Calculations on Fe2CoNi in Pmmm, orthorhombic with PBE yield a N(E) within ~0.2 eV of E_F of 1.006 states/eV per atom, a DOS spin polarization near E_F of -66.46 % and a highest spin magnetic moment among all atomic sites of 2.623 μB. With r2SCAN, we obtain for a (11-20)-oriented surface of ScBC in P63/mmc, hexagonal (5.8 Å film) a N(E) within ~0.2 eV of E_F of 0.376 states/eV per atom. Calculations on a thin (101)-oriented layer of CoSn2 (about 8 Å thick, with Si for the outermost Sn) with PBEsol yield a N(E) within ~0.2 eV of E_F of 0.723 states/eV per atom. Calculations on a (10-10)-oriented surface of CoAl in R-3m, rhombohedral (3.9 Å film) with PBEsol yield a N(E) within ~0.2 eV of E_F of 1.035 states/eV per atom, a DOS spin polarization near E_F of -47.77 % and a highest spin magnetic moment among all atomic sites of 1.374 μB. Calculations on the (11-20) surface of TiP-type HfP in P63/mmc (9.1 Å film) with r2SCAN yield a N(E) within ~0.2 eV of E_F of 0.460 states/eV per atom. With PBE, we obtain for a thin (100)-oriented layer of NiGe (about 8 Å thick) a N(E) within ~0.2 eV of E_F of 0.568 states/eV per atom. Calculations on a (0001)-oriented surface of CoNi3 in P63/mmc, hexagonal (4.0 Å film) with PBEsol yield a N(E) within ~0.2 eV of E_F of 1.553 states/eV per atom, a DOS spin polarization near E_F of -76.58 % and a highest spin magnetic moment among all atomic sites of 1.799 μB. Calculations on a (010)-oriented surface of MoPt2-type VNi2 (8.8 Å film) with PW91 yield a N(E) within ~0.2 eV of E_F of 1.249 states/eV per atom. Calculations on a (110)-oriented surface of Ru3Ag in P4/mmm, tetragonal (5.7 Å film) with PBE yield a N(E) within ~0.2 eV of E_F of 1.417 states/eV per atom. Calculations on a (001) film of Ni (about 9 Å thick, with Ru for the outermost Ni) with PBEsol yield a N(E) within ~0.2 eV of E_F of 1.591 states/eV per atom, a DOS spin polarization near E_F of -26.72 % and a highest spin magnetic moment among all atomic sites of 0.483 μB. With PBE, we obtain for a (11-20) film of PdAu (about 7 Å thick ({110} on the underlying cubic axes), with Ni for the outermost Pd) (remark: doubtful) a N(E) within ~0.2 eV of E_F of 0.845 states/eV per atom. Calculations on a two-dimensional structure of CeTe3 in Cmcm, orthorhombic (1 layer) with r2SCAN+rVV10 (remark: doubtful) yield a N(E) within ~0.2 eV of E_F of 0.481 states/eV per atom and a DOS spin polarization near E_F of 60.75 %. Calculations on a (110)-oriented surface of ZrTiC2 in P4/mmm, tetragonal (6.8 Å film) with PBE yield a N(E) within ~0.2 eV of E_F of 0.263 states/eV per atom. Calculations on monoclinic CoGe in C2/m with PBE yield a N(E) within ~0.2 eV of E_F of 0.555 states/eV per atom. With PBEsol, we obtain for a (100)-oriented surface of NbAsP in C2/m, monoclinic (4.0 Å film) a N(E) within ~0.2 eV of E_F of 0.558 states/eV per atom. With PBE, we obtain for the (11-20) surface of L11 PtAg in R-3m (8.3 Å film) (remark: doubtful) a N(E) within ~0.2 eV of E_F of 0.677 states/eV per atom. Calculations on a (110)-oriented surface of Ti2MnCo in P4/mmm, tetragonal (4.2 Å film) with PBE yield a N(E) within ~0.2 eV of E_F of 1.217 states/eV per atom, a DOS spin polarization near E_F of -26.95 % and a highest spin magnetic moment among all atomic sites of 1.984 μB. With WC+SOC, we obtain for a (0001)-oriented surface of LiAg2 in P-3m1, trigonal (6.9 Å film) a N(E) within ~0.2 eV of E_F of 0.317 states/eV per atom. With PBE, we obtain for a (0001)-oriented surface of Mg3Au in P63/mmc, hexagonal (12.7 Å film) (remark: doubtful) a N(E) within ~0.2 eV of E_F of 0.315 states/eV per atom. Calculations on a (0001)-oriented surface of Ti3N2 in R-3c, rhombohedral (9.5 Å film) with BLYP yield a N(E) within ~0.2 eV of E_F of 0.838 states/eV per atom. With LDA, we obtain for a thin (001)-oriented layer of WGeSi (about 12 Å thick ({101} on the underlying tetragonal axes), with Pd for the outermost Ge) a N(E) within ~0.2 eV of E_F of 0.693 states/eV per atom. With r2SCAN, we obtain for a (010)-oriented surface of Ag3CuSn2 in Immm, orthorhombic (6.3 Å film) (remark: doubtful) a N(E) within ~0.2 eV of E_F of 0.375 states/eV per atom. With PBE, we obtain for Nb2WMo2 in R-3m a N(E) within ~0.2 eV of E_F of 0.529 states/eV per atom. Calculations on a (001)-oriented surface of rutile-type PdF2 in P42/mnm, tetragonal (8.7 Å film) with PBE yield a N(E) within ~0.2 eV of E_F of 0.837 states/eV per atom. Calculations on a thin (100)-oriented layer of MnCoF4 (about 10 Å thick ({110} on the underlying tetragonal axes), with H for the outermost F) with r2SCAN yield a N(E) within ~0.2 eV of E_F of 0.252 states/eV per atom, a DOS spin polarization near E_F of -47.81 % and a highest spin magnetic moment among all atomic sites of 4.236 μB. With vdW-DF-cx, we obtain for a thin (11-20)-oriented layer of WN (about 7 Å thick, with Mo for the outermost W) a N(E) within ~0.2 eV of E_F of 0.546 states/eV per atom. With PBEsol, we obtain for the (11-20) surface of YSi2 in P6/mmm (6.1 Å film) a N(E) within ~0.2 eV of E_F of 0.387 states/eV per atom. With WC, we obtain for a thin (0001)-oriented layer of Ti (about 12 Å thick) a N(E) within ~0.2 eV of E_F of 1.410 states/eV per atom. Calculations on the (10-10) surface of CaMg2 in P63/mmc (5.4 Å film) with PBE yield a N(E) within ~0.2 eV of E_F of 0.698 states/eV per atom. Calculations on a (001)-oriented surface of NaTl-type NaIn (9.3 Å film) with PBEsol yield a N(E) within ~0.2 eV of E_F of 0.537 states/eV per atom. With PBE, we obtain for a (100)-oriented surface of HfTiN in Pmn21, orthorhombic (9.4 Å film) a N(E) within ~0.2 eV of E_F of 0.794 states/eV per atom. With PBEsol, we obtain for a (110)-oriented surface of CoPd2Ni in Pmm2, orthorhombic (4.3 Å film) a N(E) within ~0.2 eV of E_F of 1.261 states/eV per atom, a DOS spin polarization near E_F of -71.04 % and a highest spin magnetic moment among all atomic sites of 1.995 μB.